GW (G₀W₀@PBE) predicts that Ga2AlAs3 [P3m1] has a calculated E_gap of 1.20 eV.
PBE+D3(BJ) predicts that romarchite (tin(II) oxide) (-1% biaxial strain parallel to (001)) has a D(E) averaged from about 0.2 eV below to about 0.2 eV above E_F of 0.051 states/eV per atom, a strain energy E_s of 2.105 meV/atom and a mean in-plane stress (negative in compression) of -1.695 GPa.
GGA-PBEsol predicts that ZrGeSi2O8 [Cmm2] has a mean atomic volume of 9.4 Å3/atom.
GGA-PBEsol predicts that cubic ordered GaSb0.25As0.75 [P-43m, #215] has a lattice constant a of 5.778 angstrom, a ρ_calc of 5.383 g/cm^3, an average nearest-neighbour interatomic distance of 2.489 angstrom, a shortest center-to-vertex distance in the Ga coordination polyhedron of 2.475 angstrom and a d_max from Ga to its first coordination shell of 2.587 angstrom.